DFT results

According to Stillinger-Weber (force field), CdHgZnS3 (P3m1) (-1.2% biaxial strain in the (0001) plane) (remark: without LO-TO splitting) has a maximum zone-center phonon frequency (no LO-TO splitting) of 450 1/cm.
According to PBEsol, HfSnGe<sub>2</sub>O<sub>8</sub> (Cmm2, #35) (remark: without LO-TO splitting) has a maximum zone-center phonon frequency (no LO-TO splitting) of 804 1/cm.
According to rigid-ion Morse (force field), MgZnO2 (P4/mmm) (+2% uniaxial strain along [100]) (remark: without LO-TO splitting) has a maximum zone-center phonon frequency (no LO-TO splitting) of 662 1/cm.
At the SevenNet-l3i5 (machine-learned potential) level, CoFe7N2 (P4/mmm) (remark: without LO-TO splitting) shows a maximum zone-center phonon frequency (no LO-TO splitting) of 468 1/cm.
At the PET-OMAD-S (machine-learned potential) level, In<sub>4</sub>SbAs<sub>3</sub> (P-43m, #215) (remark: without LO-TO splitting) shows a maximum zone-center phonon frequency (no LO-TO splitting) of 204 1/cm.
According to PET-MAD-S 1.6 (machine-learned potential), Ti3Nb2Al11 (P4mm) (remark: without LO-TO splitting) has a maximum zone-center phonon frequency (no LO-TO splitting) of 362 1/cm.
According to PBE+D3(BJ), TaSe2 (P63/mmc) (+0.75% biaxial strain in the (0001) plane) (remark: without LO-TO splitting) has a maximum zone-center phonon frequency (no LO-TO splitting) of 260 1/cm.
According to PET-MAD-S 1.6 (machine-learned potential), AgInCl2 (R-3m) (remark: without LO-TO splitting) has a maximum zone-center phonon frequency (no LO-TO splitting) of 177 1/cm.
At the PBE level, GaAl4PAs4 (R3m) (remark: without LO-TO splitting) shows a maximum zone-center phonon frequency (no LO-TO splitting) of 424 1/cm.
At the PET-MAD-S 1.6 (machine-learned potential) level, Sn<sub>3</sub>N<sub>4</sub> (tin(IV) nitride) (I-43d, #220) (remark: without LO-TO splitting) shows a maximum zone-center phonon frequency (no LO-TO splitting) of 718 1/cm.
According to PBEsol, MgZnSeTe (R3m) (remark: without LO-TO splitting) has a maximum zone-center phonon frequency (no LO-TO splitting) of 272 1/cm.
At the GFN1-xTB (tight binding) level, In<sub>4</sub>GaAlAs<sub>6</sub> (P3m1, #156) (remark: without LO-TO splitting) shows a maximum zone-center phonon frequency (no LO-TO splitting) of 323 1/cm.
At the SevenNet-0 (machine-learned potential) level, PdTi<sub>3</sub>Ge<sub>2</sub>Si<sub>2</sub> (Pm, #6) (remark: doubtful: it relaxed to a cell whose proportions differ from the given one's by over 8%; without LO-TO splitting) shows a maximum zone-center phonon frequency (no LO-TO splitting) of 363 1/cm.
At the PET-OMat-S (machine-learned potential) level, Ge<sub>2</sub>Zn<sub>2</sub>SeTe<sub>3</sub> (P4/mmm, #123) (remark: without LO-TO splitting) shows a maximum zone-center phonon frequency (no LO-TO splitting) of 164 1/cm.
At the MACE-MPA-0 (machine-learned potential) level, Mg2Zn3O5 (Cm) (remark: without LO-TO splitting) shows a maximum zone-center phonon frequency (no LO-TO splitting) of 548 1/cm.
According to LDA, MgZnSe<sub>2</sub> (P-4m2, #115) (remark: without LO-TO splitting) has a maximum zone-center phonon frequency (no LO-TO splitting) of 312 1/cm.